Computed values

[ωB97M-V/C-PCM//B3LYP-D4] Si–O bond cleavage by aqueous H2F3⁻ in the low-k organosilicate cluster model Si(CH3)(OH)2-OSiH3, 1 M etchant, 3 more waters treated explicitly, associative channel (remark: this method missed its lab check): Gibbs free energy of the product complex relative to the separated reactants at 25 °C = 14.5 kJ mol⁻¹
[rev-vdW-DF2] CH3C(CH3)NCHCH adsorbed on Al-terminated Ni2Al3(10-11) (remark: this method missed its lab check): formation energy E_f with respect to gaseous CH4, NH3 and H2 = 3.71 eV
[r2SCAN] interstitial H near the interface of SiO2 on the polar faces of Al0.25Ga0.75N, 1.5 Å into the amorphous SiO2 from interface 1, the metal face, (0001), of Al0.25Ga0.75N against SiO2, bonded to 1 O at charge +1, bonded to 1 Ga at charge -1, Fermi level at the VBM of Al0.25Ga0.75N, against H2 molecules (remark: one site in one model; not checked against measurements): defect formation energy E_f for q = +1 = -1.80 eV, defect formation energy E_f for q = -1 = 2.00 eV
[harmonic transition-state theory on rev-vdW-DF2] the reaction HI* → H* + I* on Mo(110) precovered with 2.3 acac per nm², 1.75 nm² cell, acac: acetylacetonate (remark: this method missed its lab check on clean surfaces' barriers; the layer has a lower arrangement that the search missed; any barrier to entering the layer is left out; the saddle is mainly another motion than the bond's breaking): common logarithm of the reaction probability per surface collision from the gas phase at 300 °C, layer blocking not included = -1.8
[HSE06] self-trapped holes (a peroxide at charge +2) in amorphous Ga-Zn oxide (Ga:Zn = 1:5), VBM O site, atoms within a few Å, initial coordination Ga at 1.89 Å and Zn at 2.02/2.08/2.16 Å, E_F = CBM, reference: perfect film (remark: a learned potential made the glass; not checked against measurements, and a related check on crystals missed; a single hole may be bound too weakly; one site in one model; includes a lasting rearrangement of the glass; a lower form of another sort isn't counted): E^f (q = +1) = 2.43 eV
[DD-r2SCAN] MgO [Fm-3m], Sn on Mg's site, net spin 0 μB at charge +2 and 1 μB at charge +1 (remark: one charge is never the lowest (negative U); such values missed their lab check): vertical emission energy for recombination of a conduction band electron with the defect in charge state +2 = 0.96 eV, Franck-Condon photoionization energy for electron release from charge +1 = 4.43 eV, vertical luminescence energy for valence-band hole capture, initial defect charge +1 = 4.20 eV, E_abs for hole photoemission to the valence band from q = +2 (vertical) = 7.66 eV
[DD-PBE0 on HSE06 geometries] wurtzite AlN [P6_3mc, No. 186], Li–Zn defect pair (Li(Al)–Zn(Al)), charge 0, spin 3/2, about Cs symmetry, nucleus: N with 3 Al at 1.86 to 1.87 Å and 1 Li at 2.02 Å, 3.29 Å from the atom with the most spin: ¹⁴N isotropic hyperfine coupling constant = 5.12 MHz, nitrogen-14 anisotropic hyperfine parameter (A∥ − a)/2 = 2.29 MHz, C_Q(¹⁴N) = 0.70 MHz, site spin magnetisation (Voronoi-cell integration) = 0.182 electrons
[a mean-field microkinetic model on rev-vdW-DF2 (worse than guessing on published processes)] Rh thermal ALD process [RhCl(PF3)2]2/N2H4 on Rh(111), doses: 10 Pa for 2 s then 100 Pa for 10 s, with 5 s purges (remark: this model missed its lab check): minimum ALD-window substrate temperature (50–400 °C scanned) = 150 °C, high-temperature end of the ALD window for a scan from 50 to 400 °C = 275 °C
[r2SCAN] amorphous In-Ga oxide (In:Ga = 2:1), In atom (neighbours O at 2.14, 2.15, 2.15, 2.32 and 2.55 Å; H at 1.74 Å; nearest metal Ga at 3.24 Å; 1.74 Å from the defect) at interstitial H (charge -1; as H on metal; nearest metals In at 1.7 Å, In at 2.7 Å, In at 2.9 Å, In at 3.3 Å and In at 3.4 Å) (remark: not checked against measurements; a learned potential made the glass; usually not the lowest form at this charge; includes a lasting rearrangement of the glass; without the cell's charged background, about 0.2 eV higher per unit of positive charge; with the core hole its sign may differ): initial-state contribution to the In 1s binding energy shift from the average over In atoms in the defect-free film = -0.10 eV, initial-state chemical shift of the In 1s XPS binding energy from the same atom's defect-free value = -0.69 eV
[r2SCAN ΔSCF on r2SCAN+rVV10 geometries] a-HfO2 (6.7 F/nm²), Al atom (bonded to 2 C and Cl, and to O of the surface) of intact adsorbed AlMe2Cl, adsorbed at a surface density of 0.84 × 10¹⁴ per cm² (remark: its lab check passed, but had no case like this; one small patch, and a learned potential made the glass; the surface is metastable, as it has a lower form; its calibration, in a metal, may not carry over): E_B(Al 2p3/2) (adsorbate-free surface E_vac = 0, calibrated to one experimental line) = 78.84 eV
[r2SCAN] a-InGaZnO4 cooled at a rate of 3 × 10¹² K/s, O atom (bonded to 1 In, 1 Ga and 1 Zn; 2.64 Å from the defect) at interstitial H (charge -1; as a hydroxyl; nearest metals Ga at 2.4 Å, Ga at 2.4 Å, Zn at 2.6 Å, Ga at 3.2 Å and Ga at 3.3 Å) (remark: not checked against measurements; a learned potential made the glass; it may ionize in a larger cell; metals trap two of the electrons, and in HSE06 such forms are almost never as stable as charge +1; without the cell's charged background, about 0.2 eV higher per unit of positive charge; with the core hole its sign may differ): initial-state contribution to the O 1s binding energy shift from the average over O atoms in the defect-free film = 0.15 eV, initial-state chemical shift of the O 1s XPS binding energy from the same atom's defect-free value = 0.02 eV
[LDA] parallel bilayer of GaSe-type AlSe on GaSe sliding from AbbA BccB to AbbA CaaC stacking, stacking written from the bottom layer up, anion sites capitalized, lattice mismatch fully accommodated by strain (remark: not checked against measurements; the LDA lacks long-range dispersion): interlayer binding energy (in AbbA CaaC stacking) = 8.57 meV/Å²
[PBEsol (partly with r2SCAN force constants) + T-matrix and Boltzmann transport] wurtzite ZnO [P6_3mc, No. 186], N interstitial defect, charge state +1, 2 unpaired electrons, free-carrier scattering neglected, defect concentration 1 × 10²⁰ cm⁻³, directionally averaged (remark: the same calculation in r2SCAN missed its lab check on dopants that give free carriers; the defect's scattering is probably a little low; leaves out scattering by the defect's spin or reorientation; from a small supercell, whose images affect the defect strongly): lattice thermal conductivity at 300 K with defect scattering from force-constant changes only (defect mass neglected) = 36.3 W m-1 K-1
[DD-RSH-CAM] ordered Mg0.5Zn0.5Se [P-4m2, No. 115], Mg-site Ir, chemically ordered alloy (remark: spin-orbit coupling matters here, and is left out; less sure for a partly filled d or f shell): (2+/1+) thermodynamic transition level above the valence band edge = 0.58 eV, (2+/1+) thermodynamic transition level below the conduction band edge = 3.18 eV, (1+/0) thermodynamic transition level above the valence band edge = 1.16 eV, (1+/0) thermodynamic transition level below the conduction band edge = 2.59 eV, (0/1-) thermodynamic transition level above the valence band edge = 3.04 eV, (0/1-) thermodynamic transition level below the conduction band edge = 0.71 eV
[HSE06 ΔSCF] HfO2/SiO2/strained-Si0.75Ge0.25(001) stack (Si in-plane lattice parameter), Ge atom (bonded to 3 Si at 2.40 to 2.48 Å; 2.0 Å from the defect's centre; 7.4 Å into the Si0.75Ge0.25 from the Si0.75Ge0.25/SiO2 interface at the channel's lower face) at a Si vacancy (charge -1; spin moment 1 μB; 7.3 Å into the Si0.75Ge0.25 from the Si0.75Ge0.25/SiO2 interface at the channel's upper face) in a stack (remark: atoms' shifts narrowly missed their lab check; one small model of the interface; the alloy is an ordered stand-in; the mean of any spin-split line): E_B(Ge 2p, with defect) − E_B(Ge 2p, same atom without defect) = -0.95 eV
[PBE0-D3(BJ)//ωB97X-D3(BJ)] the gas-phase reaction MoCp2 + cyclo[NHSiH2NHSiH2] → MoH(cyclo[NSiH2NHSiH2])Cp2, second reactant: a molecular model of a silazane ring of two Si; surface modeled: silicon nitride (remark: not checked against measurements; a structure keeps a stray imaginary mode): enthalpy change of the reaction at 298 K = -88.0 kJ mol⁻¹
[harmonic transition-state theory on RPBE//rev-vdW-DF2] reaction CH* → C* + H* on Ni-terminated δ-Ni2Si(100) (axes b < a < c) precovered with 13.4 Si per nm², in-plane cell area 1.05 nm² (remark: the surface itself rearranges): log10 of the reverse reaction rate per site in s⁻¹ at unit coverages and 300 °C = 1.0
[optB88-vdW//rev-vdW-DF2] SiH2CH3 adsorbed on Si-terminated PtSi(011) (b < a < c) precovered with 17.7 Pt nm⁻², in-plane cell area 1.58 nm² (remark: the same calculation in rev-vdW-DF2 missed its lab check on clean surfaces; an adsorbed state may be short-lived): formation energy E_f with respect to gaseous CH4, SiH4 and H2 = -0.81 eV, change in adsorbate binding energy from the clean surface (positive = weakened, negative = strengthened) = -0.01 eV
[ωB97M-V/SMD//B3LYP-D4 with 12 explicit outer waters] the aqueous equilibrium [WO4]²⁻ + C6H6O3 ⇌ [WO3(C6H5O3)(OH)]²⁻, ligand, in any protonation state: maltolate (remark: not checked against measurements, and ωB97M-V/SMD's mean absolute error on binding constants is 2.5 log units): log_10 K (25 °C) = 1.9, standard-state reaction Gibbs free energy (25 °C) = -11.1 kJ mol⁻¹
[r2SCAN] amorphous indium-zinc oxide (2:1 In:Zn), In atom (bonded to 5 O; 3.95 Å from the defect) at interstitial H (charge -1; as H on metal; nearest metals Zn at 1.6 Å, Zn at 1.8 Å, Zn at 2.9 Å, In at 2.9 Å and In at 3.1 Å) (remark: not checked against measurements; a learned potential made the glass; usually not the lowest form at this charge; without the cell's charged background, about 0.2 eV higher per unit of positive charge; with the core hole its sign may differ): initial-state contribution to the In 1s binding energy shift from the average over In atoms in the defect-free film = -0.08 eV, initial-state chemical shift of the In 1s XPS binding energy from the same atom's defect-free value = -0.04 eV
[r2SCAN+rVV10] a-As2Se3, reaction As-Se + H2 → As-H + H-Se of one molecule with one As-Se bond, at a representative 2.42 Å As–Se bond, attacked As coordinated by 3 Se, leaving Se by 2 As, As–Se–As angle 91°, before adsorption of the molecule (remark: a learned potential made the glass): Bader charge on the attacked As atom = 0.52 e, net Bader charge on the departing Se = -0.34 e
[RPBE//rev-vdW-DF2] cleavage of Si2H6* into SiH3SiH2* + H* on a TaSi2(10-12) slab terminated by Si and pre-covered by 7.9 CH3 per nm², in-plane cell area 1.53 nm² (remark: the surface itself rearranges; the layer rearranges into a higher form than its reference, and a lower one may exist; an adsorbed state may be short-lived; the layer has a lower arrangement that the search missed; the barrier may be too low, as DFT didn't follow the whole path): reverse E_a relative to isolated adsorbed products = 1.24 eV
[r2SCAN] CuPd [Pm-3m], in tension along [111], other stresses relaxed: Cu-Pd bond length (most elongated bond of this type) under a tensile strain of 0% = 2.581 Å, Cu-Pd bond length (most elongated bond of this type) under a tensile strain of 1% = 2.607 Å, Cu-Pd bond length (most elongated bond of this type) under a tensile strain of 2.5% = 2.645 Å, Cu-Pd bond length (most elongated bond of this type) under a tensile strain of 5% = 2.710 Å, Cu-Pd bond length (most elongated bond of this type) under a tensile strain of 7.5% = 2.774 Å
[LDA] polar orthorhombic (Pca21) ZrO2 with N on 1.56% of the anion sites and Cl on 1.56% of the anion sites, stress-free, Zr32O62NCl cell, uniform polarization reversal through the tetragonal structure (remark: the same calculation in r2SCAN+rVV10 missed its lab check; real films switch at far lower fields): intrinsic E_c from the steepest slope of the path (forward) = 10.9 MV/cm, intrinsic coercive field from max. dE/dP along the path, backward switching = 10.4 MV/cm
[r2SCAN ΔSCF on r2SCAN+rVV10 geometries] bare β-Si3N4 (0001) surface, F atom (bonded to N; one of 3 alike) of intact adsorbed NF3, adsorbed at a surface density of 0.67 × 10¹⁴ per cm² (remark: its lab check passed, but had no case like this; the surface is metastable, as it has a lower form; at best metastable, as a reacted form is lower; less sure, as electrons probably drifted into a level that the hole pulls down): E_B(F 1s) (adsorbate-free surface E_vac = 0, calibrated to one experimental line) = 693.96 eV
[optB88-vdW//rev-vdW-DF2] Hf(NH3)Cl2*-to-Hf(HCl)(NH2)Cl* step over the Hf/N-terminated HfN(100) facet (remark: the same calculation in rev-vdW-DF2 missed its lab check; only an estimate, as no saddle converged): forward activation barrier from the adsorbed reactant = 1.63 eV
[PBEsol with a finer k-mesh on r2SCAN+rVV10 geometries] MFM capacitor at V = 0 (film: Pca21 Hf0.5Zr0.5O2 (001), both electrodes: W (110)), 8 cation planes thick, ordered alloy, bcc W strained to fit the film, abrupt single-domain model, polarization counted from cubic fluorite, with Ti in place of the metal of the electrode's first plane at its top interface, at the bottom electrode (remark: the same calculation in r2SCAN+rVV10 missed its lab check; a band edge is near the Fermi level in r2SCAN+rVV10, so carriers may spill into the film; electrons in the film probably pin an interface's barrier; includes any change in the interface's bonding): electron barrier change ΔΦ_n upon polarization switching (away from the electrode minus toward it) = -0.61 eV
[r2SCAN+rVV10] B_Si substitution at the coincidence-site-lattice interface between tetragonal MoSi2(110) and a graphene bilayer, one solute per 0.71 nm² of interface, 4:13 surface-cell match, rotation angle 13.9°, graphene under 2.1% and 1.8% in-plane strain (remark: not checked against measurements; an idealized interface, with no sites tried inside the graphene; the solute relaxes over 1 Å off that site): E_seg,min (from a substitutional site in bulk MoSi2, negative if bound) = -0.16 eV
[r2SCAN] zinc-blende GaAs, C–Li defect pair (C(As)–Li(i)), charge 0, atom: Li with 1 C at 2.21 Å, 3 As at 2.49 Å and 6 Ga at 2.62 to 2.95 Å, part of the defect: ground-state Bader charge of Li = 0.83 e
[r2SCAN+rVV10] F-covered Si0.5Ge0.5(100) surface (2×1, 1 F on each dimer atom), etch step (*Si)GeF3 + HF(g) → *SiH + GeF4(g) (HF breaking the last Ge-Si back bond; once the site has reacted with 2 F2), at the Ge that starts bonded to F at 1.70, F at 1.76, F at 1.76, F at 2.27 and Si at 2.37 Å, whose 2.37 Å bond breaks, 1.22 nm² cell (remark: one random arrangement of the alloy): ZPE(TS) − ZPE(adsorbed reactant) = -0.13 eV, ZPE correction to the transition-state energy relative to the separated reactants = -0.06 eV, zero-point contribution to the adsorption energy of the reactant = 0.07 eV
[G0W0@ωB97X-D3(BJ)//ωB97X-D3(BJ)] gaseous AlMe2(OtBu), name: (tert-butoxo)dimethylaluminium (remark: not checked against measurements): binding energy of occupied level 2, counted from the highest, with levels of like energy grouped = 10.2 eV, binding energy of occupied level 3, counted from the highest, with levels of like energy grouped = 10.6 eV, binding energy of occupied level 4, counted from the highest, with levels of like energy grouped = 12.0 eV, binding energy of occupied level 5, counted from the highest, with levels of like energy grouped = 12.5 eV, binding energy of occupied level 6, counted from the highest, with levels of like energy grouped = 13.1 eV, binding energy of occupied level 7, counted from the highest, with levels of like energy grouped = 13.7 eV
[r2SCAN] BaZrO3 [Pm-3m, No. 221], cubic perovskite, uniaxial tension along [111], lateral stresses relaxed: small-strain Young's modulus = 230 GPa